[PET-OMat-S (machine-learned potential)] BiSbCl8 (space group Immm) (remark: doubtful: it includes the strain energy of another functional's geometry): energy of mixing ΔE_mix (reference states: SbCl4 and BiCl4, both in space group Cmmm) = -24.46 meV/atom